{"compound": "Ru(0001)/a-Al2O3/Ru(0001)", "system": "mean line of the regular O atoms 3 to 5.5 Å from the metal in the amorphous Al2O3 in a stack", "method": "r2SCAN ΔSCF", "remark": "one small model of the interface; the stack has a lower, rebuilt form; the oxide's binding energies are probably too high", "core-level O 1s binding energy (from the Fermi level, calibrated to one measured line) [eV]": 531.38}